HSE06 + spin-orbit coupling predicts that mobile holes (h⁺) in CaScO(AsO4) in No. 15 has a (S²σ/τ)_max at T = 300 K of 31 ×10¹⁰ W/(m K² s), a (S²σ/τ)_max at T = 600 K of 47 ×10¹⁰ W/(m K² s) and a (S²σ/τ)_max at T = 900 K of 50 ×10¹⁰ W/(m K² s).

r2SCAN with HSE06 band edges predicts that Ta on Ga's site in ZnInGaO4 in R3m (in the growth that favours it most) (remark: further charges may be stable) has a ΔHf (EF = E_VBM + Eg/2) of -1.17 eV.

r2SCAN + spin-orbit coupling predicts that Ba2GdSbO6 in No. 148 has an anisotropy constant K of -0.0015 MJ/m³ and a magnetocrystalline anisotropy (MCA) of -0.0014 meV per magnetic atom.

r2SCAN predicts that the 193Ir Mössbauer spectrum of YIrAl4Si2 in P4/mmm has a nuclear quadrupole splitting of Ir of 1.92 mm/s, a zz component of the Ir electric-field-gradient tensor in its principal axis system of 12.5 ×10²¹ V/m² and an Ir-site field-gradient asymmetry parameter of 0.00.

r2SCAN+rVV10 and r2SCAN predicts that Sr3AsN in No. 62 has an effective mass of the hole polaron of 1.3 m_0.

r2SCAN + spin-orbit coupling gives MnNi2Cu intermetallic in No. 119 a m_orb(Mn) for M ∥ c of 0.017 Bohr magnetons and an orbital contribution to the Mn magnetic moment with spins oriented along the a axis of 0.016 Bohr magnetons.

HSE06 gives sodium manganese hydride (Na3MnH6) in No. 225 a calculated energy gap of 2.49 eV.

r2SCAN gives the 197Au Mössbauer resonance in yttrium gold sulfide (YAuS2) in No. 62 a nuclear quadrupole splitting of Au of -5.32 mm/s, a zz component of the Au electric-field-gradient tensor in its principal axis system of -50.0 ×10²¹ V/m² and an Au-site field-gradient asymmetry parameter of 0.12.

PBE0 predicts that N on O's site next to a vacancy of Al in rhombohedral LaAlO3 in R-3c (remark: the host may rearrange around N_O–v_Al(+4)) has a charge-state transition level (+4/+2) referenced to the VBM of 1.98 eV.

r2SCAN predicts that lanthanum osmium boride (LaOs2B2) in No. 70 has a La-site field-gradient asymmetry parameter of 0.28, a zz component of the Os electric-field-gradient tensor in its principal axis system of 38.0 ×10²¹ V/m² and an Os-site field-gradient asymmetry parameter of 0.44.

GW (G0W0 from r2SCAN) gives silver copper aluminum sulfide (AgCuAl2S4) in No. 121 a calculated energy gap of 2.88 eV.

r2SCAN with HSE06 band edges predicts that Hf on the Y site (Hf_Y) in yttrium copper oxide (Y3CuO6) in No. 2 (site 1a at 0 0 0, in equilibrium with the phases into which the crystal would decompose) (remark: further charges may be stable) has a defect formation energy of the +1 charge state for EF at the valence band edge of -1.06 eV.